- Heusler TiFe2Sn [Fm-3m]: r2SCAN strong-absorption edge at α = 10 × 10⁴ cm⁻¹ 1.078 eV, optical reflectivity at a wavelength of 589 nm 60.47 %, real part of the complex refractive index at 193 nm 1.798
- orthorhombic SrBiCuS₃ [Cmcm]: HSE06 strong-absorption edge at α = 10 × 10⁴ cm⁻¹ 2.999 eV, optical reflectivity at a wavelength of 589 nm 24.93 %, real part of the complex refractive index at 589 nm 2.994, extinction coefficient at 589 nm 0.000, real part of the complex refractive index at 193 nm 1.979, extinction coefficient at 193 nm 2.523
- monoclinic Sr₂CuF₈ [C2/m]: HSE06 strong-absorption edge at α = 10 × 10⁴ cm⁻¹ 1.950 eV, optical reflectivity at a wavelength of 589 nm 16.84 %, real part of the complex refractive index at 589 nm 2.059, extinction coefficient at 589 nm 0.739, real part of the complex refractive index at 193 nm 1.030, extinction coefficient at 193 nm 0.007
- orthorhombic La₂OSe₂ [Cmcm]: r2SCAN strong-absorption edge at α = 10 × 10⁴ cm⁻¹ 2.934 eV, optical reflectivity at a wavelength of 589 nm 23.16 %, real part of the complex refractive index at 589 nm 2.856, extinction coefficient at 589 nm 0.005, real part of the complex refractive index at 193 nm 2.107, extinction coefficient at 193 nm 1.914